DFT-PBEsol predicts that AgPd3 [Pm-3m] (remark: doubtful) has an enthalpy of mixing ΔH_mix with respect to pure Fm3̄m silver and Fm3̄m palladium of -12.89 meV per atom. MACE-MPA-0 (machine-learned potential) predicts that Ag₃Pd [No. 221] has an enthalpy of mixing ΔH_mix with respect to pure Fm3̄m silver and Fm3̄m palladium of -60.02 meV per atom.